First-principles data

With r2SCAN ΔSCF on r2SCAN+rVV10 geometries, we obtain for an F atom (bonded to Al of the surface) of intact adsorbed SF4 on bare (0001) surface of α-Al₂O₃ (coverage 0.73 per nm²) (remark: not checked against measurements; partly dissociated, with a bond stretched by over 18%; at best metastable, as a reacted form is lower) an initial-state part of the F 1s shift (relative to F bonded to S in gaseous SF4, 1.66 Å from its heavy neighbour) of -0.30 eV.

Calculations on an F atom (bonded to 3 La of the surface) of reacted ClF3 (split into ClF (on La) and 2 × F (on La)) on bare hexagonal La2O3(0001) (coverage 0.83 per nm²) with r2SCAN ΔSCF on r2SCAN+rVV10 geometries (remark: not checked against measurements; other products may be lower) yield an initial-state contribution to the F 1s core-level shift relative to F bonded to Cl in gaseous ClF₃, a mean over 3 such atoms of -3.73 eV.

Calculations on an F atom (in F2HN, which has no bond to the surface; bonded to N; one of 2 alike) of reacted NF3 (split into F2HN (with H from the slab, with no bond to the surface) and F (on Si)) on Si(110), with one H on each top Si atom (coverage 0.80 per nm²) with r2SCAN ΔSCF on r2SCAN+rVV10 geometries (remark: not checked against measurements; other products may be lower) yield an initial-state contribution to the fluorine 1s chemical shift from fluorine bonded to nitrogen in NF₃ vapour of -1.21 eV.